Computed values

r²SCAN+rVV10 gives Cs2ZnSiTe4 (P2/c) a net spin moment of 0.00 μ_B/atom. DFT-r2SCAN predicts that WTc3AlB4 (Imm2) has a net spin moment of 0.00 μ_B/atom. r²SCAN+rVV10 gives ThGa2 (I41/amd) a net spin moment of 0.00 μ_B/atom. DFT-PBEsol predicts that Zr2PN (P6_3/mmc) has a net spin moment of 0.00 μ_B/atom. DFT-r2SCAN predicts that paracelsian (BaAl2Si2O8) has a net spin moment of 0.00 μ_B/atom. r²SCAN+rVV10 gives Na2Ti2As2N (I4/mmm) (remark: the magnetic order is undecided) a net spin moment of 0.11 μ_B/atom. DFT-PBEsol predicts that Ir2ZnAl (P4/mmm) has a net spin moment of 0.00 μ_B/atom. DFT-PBE gives LaGeBi (Cmcm) a net spin moment of 0.00 μ_B/atom.